First-principles data

Task: estimate the ωB97M-V//ωB97X-D3(BJ) result for gaseous W(NH2)⁻ (anion of: amidotungsten).
Answer: ground-state spin multiplicity 5